Within GGA-PBEsol, Ba2Sc2P2C (I4/mmm) is found to have a bulk modulus B0 of 49 GPa.